With rev-vdW-DF2, we obtain for a bilayer of GaSe-type GaInSe2 (Se-In-Ga-Se from the bottom) on ZrSe2 in AbC BaaB stacking (sites lettered from the bottom, anions in capitals, strained to a common lattice) (remark: not checked against measurements) a VBM relative to the vacuum level above of -5.677 eV and an E_CBM w.r.t. the vacuum above the top surface of -5.093 eV.